Simulation summary

Q: What does DFT (PBEsol) give for tetragonal strontium magnesium silicide (SrMgSi) in P42/mmc, #131?
A: The density of states within about 0.2 eV of the Fermi level is 0.243 states/eV per atom, the elastic constant C11 is 65.50 GPa, the elastic constant C12 is 32.46 GPa, the elastic constant C13 is 16.21 GPa, the elastic constant C33 is 67.90 GPa and the elastic constant C44 is -4.38 GPa.

Task: estimate the r²SCAN0 result for Cu2ZnGeTe4 in I-42m.
Answer: calculated band gap 1.09 eV